Calculated properties

crystal  system  method  remark  thermochemical threshold at 0 K [eV]
the gas-phase dissociative ionization e⁻ + PH2(OSiMe3) → PH2 + OSiMe3⁺ (rearranged) + 2 e⁻  -  PBE0-D3(BJ)//ωB97X-D3(BJ)  not checked against measurements  9.83
gas-phase dissociative ionization e⁻ + ZnMe(NEt2) → Zn(NEt2)⁺ + CH3 + 2 e⁻  -  r2SCAN-D4//ωB97X-D3(BJ)  not checked against measurements  10.03
the gas-phase dissociative electron attachment e⁻ + ZnEt(NCO) → ZnEt⁻ + NCO  -  B2GP-PLYP-D3(BJ)//ωB97X-D3(BJ)  not checked against measurements  3.94
process SeI(g) + e⁻ → Se⁺(g) + I(g) + 2e⁻  -  CCSD(T)//ωB97X-D3(BJ)  not checked against measurements  11.47
gas-phase dissociative electron attachment e⁻ + Bi(OtBu) → Bi + OtBu⁻  -  r2SCAN-D4//ωB97X-D3(BJ)  not checked against measurements  0.52
LaCl2⁻ + I dissociation channel of electron attachment to an isolated LaCl2I molecule  -  r2SCAN-D4//ωB97X-D3(BJ)  not checked against measurements; includes a large, rough spin-orbit shift  2.63
the gas-phase dissociative electron attachment e⁻ + VOCl2 → VCl2 + O⁻  -  B2GP-PLYP-D3(BJ)//ωB97X-D3(BJ)  not checked against measurements  4.79
electron-impact dissociative attachment of CF3OCF=CF2 gas producing CF2OCFCF2 + F⁻  parent molecule: perfluoro(methyl vinyl ether)  B2GP-PLYP-D3(BJ)//ωB97X-D3(BJ)  not checked against measurements  1.97